Simulation summary

ZrTi2N (100) surface (space group Cmmm, No. 65), sites: 1
functional: RPA, on RPBE's structures
fluorine adsorption energy in the random phase approximation: -2.63 eV

Hf2Ni2Hg (space group Cmmm), (010) surface, sites: 1
functional: RPA, on RPBE's structures
fluorine adsorption energy in the random phase approximation: -1.97 eV